Simulation summary

Q: What does r²SCAN give for V5Cr4Pd [P4/mmm]?
A: The average imaginary part of the interband relative permittivity (800–2500 nm) is 38.

Q: What does r²SCAN give for HoMo3B7 [Pnma]?
A: The average imaginary part of the interband relative permittivity (800–2500 nm) is 36.

Q: What does r²SCAN give for Cr3Ni5 [Cmmm, orthorhombic]?
A: The average imaginary part of the interband relative permittivity (800–2500 nm) is 48.

Task: estimate the r²SCAN result for Y3GaS2 [Immm, orthorhombic].
Answer: average imaginary part of the interband relative permittivity (800–2500 nm) 20

Task: estimate the r²SCAN result for Pt5Al [Cmmm, orthorhombic].
Answer: average imaginary part of the interband relative permittivity (800–2500 nm) 52

Q: What does r²SCAN+rVV10 give for NbNiTe5 [Cmcm, orthorhombic]?
A: The average imaginary part of the interband relative permittivity (800–2500 nm) is 26.

Task: estimate the r²SCAN result for TaNbGaC [P-3m1].
Answer: average imaginary part of the interband relative permittivity (800–2500 nm) 24

Q: What does r²SCAN give for Hf3TaN [Pmn21, orthorhombic]?
A: The average imaginary part of the interband relative permittivity (800–2500 nm) is 30.

Task: estimate the r²SCAN result for Sc5VRu6 [Cmmm].
Answer: average imaginary part of the interband relative permittivity (800–2500 nm) 16

Q: What does r²SCAN give for YRh5In4 [P4/mmm, tetragonal]?
A: The average imaginary part of the interband relative permittivity (800–2500 nm) is 30.

Q: What does r²SCAN give for ScRh5Ga4 [P4/mmm, tetragonal]?
A: The average imaginary part of the interband relative permittivity (800–2500 nm) is 28.

Task: estimate the r²SCAN+rVV10 result for BaSrCuGe [R3m].
Answer: average imaginary part of the interband relative permittivity (800–2500 nm) 20

Task: estimate the r²SCAN result for Sc4Ga5Si2 [P2/m, monoclinic].
Answer: average imaginary part of the interband relative permittivity (800–2500 nm) 37

Task: estimate the r²SCAN result for ScNiPdSi3 [I4/mmm, tetragonal].
Answer: average imaginary part of the interband relative permittivity (800–2500 nm) 29

Task: estimate the r²SCAN result for ZrV2Al5 [I4/mmm, tetragonal].
Answer: average imaginary part of the interband relative permittivity (800–2500 nm) 36

Task: estimate the r²SCAN result for ScPd2Au [Pmmn].
Answer: average imaginary part of the interband relative permittivity (800–2500 nm) 25

Q: What does r²SCAN give for Zr3NbC4 [R-3m, rhombohedral]?
A: The average imaginary part of the interband relative permittivity (800–2500 nm) is 17.

Q: What does r²SCAN give for PdAuGa [P-62m, hexagonal]?
A: The average imaginary part of the interband relative permittivity (800–2500 nm) is 23.

Task: estimate the r²SCAN result for MoIr2 [Pnma, orthorhombic].
Answer: average imaginary part of the interband relative permittivity (800–2500 nm) 57

Task: estimate the r²SCAN result for Zr2TaZn [P4/mmm].
Answer: average imaginary part of the interband relative permittivity (800–2500 nm) 33

Task: estimate the r²SCAN result for Hf4O [Fdd2, orthorhombic].
Answer: average imaginary part of the interband relative permittivity (800–2500 nm) 29

Q: What does r²SCAN give for CuAu4Zn4 [I4/mmm, tetragonal]?
A: The average imaginary part of the interband relative permittivity (800–2500 nm) is 28.

Q: What does r²SCAN give for MgAu6In [Amm2]?
A: The average imaginary part of the interband relative permittivity (800–2500 nm) is 38.

Q: What does r²SCAN give for Sc2Ir5ZnB2 [P4/mbm, tetragonal]?
A: The average imaginary part of the interband relative permittivity (800–2500 nm) is 17.